At the HSE06 hybrid DFT level, Ir on Sr's site in cubic SrTiO3 [Pm-3m] shows a closest iridium–oxygen distance, charge state +2 of 1.92 Å, an off-center distance of the Ir dopant, charge state +2 of 1.06 Å, a closest iridium–oxygen distance, charge state +1 of 1.93 Å, an off-center distance of the Ir dopant, charge state +1 of 1.06 Å, a closest iridium–oxygen distance, charge state -1 of 2.06 Å and an off-center distance of the Ir dopant, charge state -1 of 1.64 Å. At the r2SCAN meta-GGA level, Ir on Zn's site in Zn2SnO4 [P4122] (on the 4a site with 6 O neighbours at a mean 2.13 Å) shows a closest iridium–oxygen distance, charge state +3 of 1.96 Å, an off-center distance of the Ir dopant, charge state +3 of 0.10 Å, a closest iridium–oxygen distance, charge state +2 of 2.01 Å, an off-center distance of the Ir dopant, charge state +2 of 0.11 Å, a closest iridium–oxygen distance, charge state +1 of 2.07 Å and an off-center distance of the Ir dopant, charge state +1 of 0.12 Å.